Calculated properties

Within HSE06, interstitial S in rutile GeO2 [P42/mnm] (in the lowest form on its migration path) (remark: a rival form or path lies close; not checked against measurements) is found to have an Ω_rel at q = 0 of 22.9 Å3. Within HSE06, Pt on Si's site next to interstitial Li in diamond cubic Si [Fd-3m] (in its lowest form at each charge) (remark: the spin is unsure) is found to have a ΔV_rel (q = -1, EF = EV) of 4.6 Å3, a charge-state -1 relaxation volume, Fermi level pinned to the conduction band edge of 7.5 Å3, a biaxial strain coefficient of the defect formation energy ((001) plane, tensile positive), lowest value over all orientations, charge state -1, Fermi energy at the valence-band edge of -73 meV/%, a biaxial strain coefficient of the defect formation energy ((001) plane, tensile positive), highest value over all orientations, charge state -1, Fermi energy at the valence-band edge of -17 meV/%, a lowest slope of formation energy vs. tensile strain among defect orientations, uniaxial stress along [110], charge -1, Fermi level at the valence band maximum of -77 meV/% and a strain coefficient of the formation energy (tension positive) for uniaxial loading along [110] with free lateral relaxation, most positive over orientations, charge -1, Fermi level at EV of 9 meV/%. Within r²SCAN (VASP), As substituting for B at the (111) coherent twin boundary in cubic AsB [F-43m] (rotational twin, charge state 0) is found to have a relaxation volume at a bulk-like site far from the fault plane of 18.2 Å3. Within HSE06, Al on Zn's site next to Al on Zn's site in zinc-blende ZnS [F-43m] (in its lowest form at each charge) (remark: the pair may not be bound; not checked against measurements) is found to have a ΔV_rel (q = +2, EF = EV) of 6.1 Å3, a charge-state +2 relaxation volume, Fermi level pinned to the conduction band edge of 26.4 Å3, a biaxial strain coefficient of the defect formation energy ((001) plane, tensile positive), lowest value over all orientations, charge state +2, Fermi energy at the valence-band edge of -26 meV/%, a biaxial strain coefficient of the defect formation energy ((001) plane, tensile positive), highest value over all orientations, charge state +2, Fermi energy at the valence-band edge of -20 meV/%, a lowest slope of formation energy vs. tensile strain among defect orientations, uniaxial stress along [110], charge +2, Fermi level at the valence band maximum of -13 meV/% and a strain coefficient of the formation energy (tension positive) for uniaxial loading along [110] with free lateral relaxation, most positive over orientations, charge +2, Fermi level at EV of -9 meV/%.